polar orthorhombic HfO2 (space group 29) with cation-site Pr at 12.5% and compensating O vacancies on 3.12% of the O sublattice, fully relaxed (zero stress), one Hf28Pr4O62 SQS realization, single ferroelectric domain, Voigt axes 1 ∥ long lattice vector and 3 ∥ P counted from fluorite | hybrid DFT (HSE06) (remark: not checked against measurements; the polar phase is strongly distorted) | elastic constant C44 76 GPa | elastic constant C55 58 GPa | elastic constant C66 82 GPa
the reaction Al(CH3)2F* → Al(CH3)2* + F* on Mo(110) | harmonic transition-state theory on r2SCAN+rVV10//rev-vdW-DF2 (remark: the same calculation in rev-vdW-DF2 missed its lab check on barriers; a pose with a barely broken bond is lower) | log10 of the forward rate constant in s⁻¹ (200 °C) 7.6 | log10 of the forward rate constant in s⁻¹ (300 °C) 8.6 | log10 of the forward rate constant in s⁻¹ (400 °C) 9.3
amorphous HfO2 with 6.7 OH per nm², reaction [C6H6N]* + MoO2Cl2 → Cl* + [C6H6N]MoO2Cl at a full inhibitor layer of aniline (bound by aniline + OH* → C6H6N* + H2O; 4.2 per nm²), 1.19 nm² cell | rev-vdW-DF2//r2SCAN+rVV10 (remark: not checked against measurements; one patch of a glass that a learned potential made) | reaction energy (from the separated reactants to the separated products) -0.26 eV
non-crystalline Ga-Zn oxide of metal composition Ga:Zn = 5:1, O atom (bonded to 2 Ga and 1 Zn at 1.84 to 2.07 Å), melt-quench model no. 2, without defects | LAK on r2SCAN geometries (remark: such values missed their lab check; a learned potential made the glass) | quadrupole coupling C_Q of ¹⁷O 5.03 MHz
inverse perovskite Ba3PbO, r2SCAN-relaxed structure | hybrid DFT (HSE06) (remark: without dispersion, so weakly bound layers or chains may lie too far apart; its Fermi surface is small, so slight doping could change this greatly; it has a gap, or nearly one, in some functional, so may be no metal) | mean Fermi velocity 5.71 ×10⁵ m/s
β-Si3N4(0001) surface with 6.0 NH2 and 6.0 NH groups per nm², etch step (*N)2(*NH)SiF + FNO(g) → (*N)2SiF2 + *NH(NO) (FNO breaking the Si-N back bond (to *NH)), 1.50 nm^2 surface supercell | r2SCAN+rVV10 (remark: not checked against measurements) | adsorption energy before reaction (negative if bound) -0.37 eV | reaction energy (from the separated reactants to the product) 0.68 eV
gas-phase reaction Ta(NMe2)5 → Ta(NMe2)4 + NMe2 | a collision-limit estimate on PBE0-D3(BJ) (remark: not checked against measurements) | log10 of an upper bound on the high-pressure rate constant in s⁻¹ (200 °C) -7.9 | log10 of an upper bound on the high-pressure rate constant in s⁻¹ (300 °C) -3.0 | log10 of an upper bound on the high-pressure rate constant in s⁻¹ (400 °C) 0.5
gas-phase dissociative electron attachment e⁻ + Si(NH2)(OMe) → Si(OMe) + NH2⁻ | B2GP-PLYP-D3(BJ)//ωB97X-D3(BJ) (remark: not checked against measurements) | thermochemical threshold energy at 0 K 3.75 eV
otherwise H-terminated Si(110), reaction Si2H6(g) → Si2H5* + H* (dissociative adsorption; Si2H5 goes to the Ge atom and H to the Si atom) at two bonded surface atoms (bare Si and bare Ge), periodic surface cell, 1.25 nm² | transition-state theory on HSE06-D3(BJ)//r2SCAN+rVV10 (remark: r2SCAN+rVV10 missed its lab check on barriers) | log10 of the rate constant of crossing the barrier in s⁻¹ (from the adsorbed state, 800 °C) 10.4 | log10 of the rate constant of crossing the barrier in s⁻¹ (from the adsorbed state, 1000 °C) 10.7
CH3C(CH2)N* → CH2C(CH2)N* + H* on Ni/Si-terminated NiSi(111) | harmonic transition-state theory on rev-vdW-DF2 (remark: this method missed its lab check on barriers; the surface itself rearranges) | log10 of the backward rate constant in s⁻¹ (300 °C, per site at unit coverages) 1.4
process ZrCl(g) + e⁻ → Zr(g) + Cl⁺(g) + 2e⁻ | PBE0-D3(BJ)//ωB97X-D3(BJ) (remark: not checked against measurements; a ground state's spin is unsure; an atom's spin-orbit lowering may be too small) | thermochemical threshold energy at 0 K 17.98 eV
an O vacancy near the interface of amorphous SiO2 on amorphous InGaZnO4 (model 2), 1.7 Å into the amorphous SiO2 from interface 1, at a site bonded to 2 Si | TASK (remark: one site in one model; shallow levels aren't counted; includes a wider rearrangement of the stack) | stable charge with the Fermi level at the VBM of amorphous InGaZnO4 2 e | stable charge with the Fermi level at the CBM of amorphous InGaZnO4 0.00 e